Computed values

Calculations on TaNb2W2Ru (space group Cmmm) with HSE06 yield a softest optical mode frequency at q = 0 (negative if unstable) of 60.69 cm⁻¹. Calculations on Ca2Rh3Cu2B4 (space group #69) with PBEsol yield a softest optical mode frequency at q = 0 (negative if unstable) of 47.09 cm⁻¹. Calculations on TiNi4Au (space group F-43m) with PBEsol yield a softest optical mode frequency at q = 0 (negative if unstable) of 109.8 cm⁻¹. Calculations on BaCu2B2 (space group #139) with PBEsol yield a softest optical mode frequency at q = 0 (negative if unstable) of 90.57 cm⁻¹, a phonon-limited basal-plane resistivity at 300 K of 13.84 μΩ·cm, a 300 K lattice-scattering resistivity along c of 24.35 μΩ·cm, an electron-phonon coupling constant λ of 0.397 and a conduction-electron mean free path at 300 K of 7.790 nm. With MACE-MPA-0 (machine-learned potential), we obtain for K2SnH6 (space group Fm-3m) a softest optical mode frequency at q = 0 (negative if unstable) of 79.54 cm⁻¹. Calculations on Gd2Si2O7 (space group #12) (+1.5% isotropic strain within the (100) plane) with HSE06 yield a softest optical mode frequency at q = 0 (negative if unstable) of 80.06 cm⁻¹. With PBEsol, we obtain for InAl3N4 (space group #25) a softest optical mode frequency at q = 0 (negative if unstable) of 138.3 cm⁻¹, a ⟨ε_∞⟩ of 5.369 and a long-wavelength refractive index n_∞ averaged over polarisation directions of 2.317. Calculations on Li2NaTa3O9 (space group P-3m1) with r²SCAN+D3(BJ)-ATM yield a softest optical mode frequency at q = 0 (negative if unstable) of -125.2 cm⁻¹, a ⟨ε_∞⟩ of 4.586, a long-wavelength refractive index n_∞ averaged over polarisation directions of 2.141 and a birefringence Δn (n_e − n_o) of -0.010. Calculations on Li2ZnSiS2Se2 (space group #5) with r2SCAN yield a softest optical mode frequency at q = 0 (negative if unstable) of 88.91 cm⁻¹. Calculations on W2GaC (space group P63/mmc) (at 1.5 GPa) with MACE-MPA-0 (machine-learned potential) yield a softest optical mode frequency at q = 0 (negative if unstable) of 54.09 cm⁻¹. Calculations on CdHgTe2 (space group P-4m2) with r2SCAN yield a softest optical mode frequency at q = 0 (negative if unstable) of 22.80 cm⁻¹, a κ_l,avg (300 K) of 1.311 W/mK, a lattice thermal conductivity perpendicular to the c axis at 300 K of 1.335 W/mK and an average κ_L at 300 K (isotopically pure) of 1.316 W/mK. With r2SCAN, we obtain for KCN (space group Pmmn) a softest optical mode frequency at q = 0 (negative if unstable) of 52.90 cm⁻¹. Calculations on MgAl8 (space group #139) with PBEsol yield a softest optical mode frequency at q = 0 (negative if unstable) of 156.0 cm⁻¹. With r2SCAN, we obtain for Al5N2AsSb2 (space group #8) a softest optical mode frequency at q = 0 (negative if unstable) of 66.57 cm⁻¹. Calculations on HgMg3Se3Te (space group #156) ((11-20)-plane biaxial strain: +2.4%, cell clamped out of plane) with HSE06 yield a softest optical mode frequency at q = 0 (negative if unstable) of 28.26 cm⁻¹. With HSE06+D3, we obtain for Y2CBr2 (space group #166) ([11-20]–[0001] shear strain: +2.4%) a softest optical mode frequency at q = 0 (negative if unstable) of 77.48 cm⁻¹.